Compound; Symmetry; Case; Theory; Remark; Result
a-HfO₂ on monolayer WSe₂; -; "Hf atom (bonded to 6 O at 1.98 to 2.34 Å; 2.4 Å from the defect's centre; 2.5 Å into the amorphous HfO2 from the interface) at an O vacancy (charge +2; 1.5 Å into the amorphous HfO2 from the interface) in a stack"; PBEsol ΔSCF on HSE06+D3(BJ) geometries; "atoms' shifts narrowly missed their lab check; one small model of the interface; includes a wider rearrangement of the stack; the frozen core made Hf's shifts 21% too large in test molecules"; "Hf 4f binding energy shift with respect to the same atom without the defect 0.50 eV; initial-state contribution to the Hf 4f core-level shift relative to the same atom without the defect 0.49 eV; contribution of final-state screening to the hafnium 4f XPS shift compared with the same atom without the defect 0.01 eV"
bare CoSi2(111), ending in a Si-Co-Si trilayer; -; "O atom (in O3Ru; bonded to Ru, and to Si of the surface; O-Ru 2.10 Å, O-surface Si 1.58 Å) of reacted RuO4 (split into O3Ru (on Co and Si) and O (on Co and Si)), coverage 0.91 per nm²"; RPBE ΔSCF on r2SCAN+rVV10 geometries; "its lab check passed, but had no case like this; other products may be lower"; O 1s binding energy (referenced to the Fermi level, calibrated to one measured line) 528.98 eV
reaction Ru(tmm)(CO)3(g) + 26/9 O3(g) → Ru(s) + 4 CO2(g) + 3 CO(g) + 7/3 H2(g) + 2/3 H2O(g); -; tmm: trimethylenemethane; RPBE//rev-vdW-DF2; this method missed its lab check, putting depositions too far uphill; "ΔE_rxn (electronic) -19.31 eV; reaction free energy at 200 °C with each gas at 1 bar -23.63 eV; reaction free energy at 300 °C with each gas at 1 bar -24.44 eV; reaction free energy at 400 °C with each gas at 1 bar -25.25 eV"
layered hexagonal polymorph of Al₀.₇₅Sc₀.₂₅N (kept unbuckled) containing 2.08% beryllium in its cation sublattice and 2.08% oxygen in its anion sublattice; -; fully relaxed, single Al₃₅Sc₁₂BeN₄₇O SQS; r2SCAN+rVV10; -; "effective CN of Al 4.6; average bond length of Al 1.963 Å; effective CN of Sc 4.9; average bond length of Sc 2.103 Å; effective CN of Be 2.2; average bond length of Be 1.703 Å"
SiH₂I₂(ads) → SiHI₂(ads) + H(ads) on TaSi₂(101̄2) (Si termination, Cl precoverage 9.2 nm⁻²); -; A = 1.53 nm²; harmonic transition-state theory on rev-vdW-DF2; "this method missed its lab check on clean surfaces' barriers; the layer has a lower arrangement that the search missed; the surface itself rearranges; counts from the reactant's rearranged layer; the top may be too high, as its layer is in a higher form than the reactant's; may include a further rebuilding of the surface; the layer is metastable"; log₁₀ of the reaction probability per gas-surface collision at 300 °C, without blocking by the layer -18.1
CaF2; Fm-3m; La on Ca's site, net spin 0 μB at charge -1 and 1 μB at charge -2; HSE; "a lower electronic state was found; such values missed their lab check"; "relaxation energy in charge state -1, from the equilibrium geometry of charge state -2 1.15 eV; HR factor, q = -1, starting at the q = -2 geometry 25; effective phonon energy at charge -1, -1/-2 configuration coordinate 38 meV; relaxation energy in charge state -2, from the equilibrium geometry of charge state -1 1.11 eV; HR factor, q = -2, starting at the q = -1 geometry 24; effective phonon energy at charge -2, -1/-2 configuration coordinate 38 meV"
reaction CoCp(CO)2* + O* → Co(CO)2* + cyclo[CH(O)CHCHCHCH]* on Co(0001); -; -; r2SCAN+rVV10//rev-vdW-DF2; "the same calculation in rev-vdW-DF2 missed its lab check; its magnetic state may differ from rev-vdW-DF2's; the path may rise further; a lower path, on which other bonds change too, may exist; only an estimate, as no saddle converged"; transition-state energy relative to the separately adsorbed reactants 2.74 eV
indium gallium oxide (amorphous, 1 In per 5 Ga); -; "O atom (bonded to 2 In and 1 Ga; 3.27 Å from the defect) at an O vacancy holding two H (charge +2; as one H on metal and a hydroxyl; the missing O was bonded to 1 In and 2 Ga; nearest metals Ga at 1.8 Å, Ga at 1.9 Å, In at 2.3 Å, Ga at 3.1 Å and Ga at 3.3 Å)"; r²SCAN; "not checked against measurements; a learned potential made the glass; without the cell's charged background, about 0.2 eV higher per unit of positive charge; with the core hole its sign may differ"; "initial-state chemical shift of the O 1s binding energy from its mean in the defect-free film -1.01 eV; initial-state O 1s core-level binding energy shift relative to the same atom in the defect-free structure 0.28 eV"